PBEsol predicts that Ca4P2BrI in R-3m (remark: without LO-TO splitting) has a top zone-centre optical mode of 309 1/cm.
SevenNet-l3i5 (machine-learned potential) gives La₂O₄Pb in Cmcm (remark: without LO-TO splitting) a top zone-centre optical mode of 479 1/cm.
PBEsol predicts that In₂Mg₃O₆ in R3m (remark: without LO-TO splitting) has a top zone-centre optical mode of 677 1/cm.
PET-OMat-S (machine-learned potential) predicts that AlNaSi in P4/nmm (biaxially strained by +1% in the (001) plane) (remark: without LO-TO splitting) has a top zone-centre optical mode of 369 1/cm.
PET-MAD-S 1.6 (machine-learned potential) gives CaCu₂Sn₂Y in P3̄m1 (remark: without LO-TO splitting) a top zone-centre optical mode of 199 1/cm.
PBEsol+D3 gives CsNa₂P in Fm3̄m (remark: without LO-TO splitting) a top zone-centre optical mode of 162 1/cm.
r2SCAN+D3(BJ) predicts that C₁₀H₄N₂S₂ in P1̄ (at 2 gigapascals) (remark: without LO-TO splitting) has a top zone-centre optical mode of 3236 1/cm.
PET-OMAD-S+D3(BJ) (machine-learned potential) predicts that CaRb₂SnTe₄ in I4̄2m (remark: without LO-TO splitting) has a top zone-centre optical mode of 202 1/cm.
PBEsol gives NbW4Mo in C2/m (remark: without LO-TO splitting) a top zone-centre optical mode of 272 1/cm.
PBEsol gives ordered W₀.₅Mo₀.₅O₃ in P4/mmm (remark: without LO-TO splitting) a top zone-centre optical mode of 937 1/cm.
HSE06 gives AlHf₂Ni₄Zn in P3̄m1 (remark: without LO-TO splitting) a top zone-centre optical mode of 356 1/cm.
rev-vdW-DF2 predicts that Se₂TaZr in P6₃/mmc (remark: without LO-TO splitting) has a top zone-centre optical mode of 285 1/cm.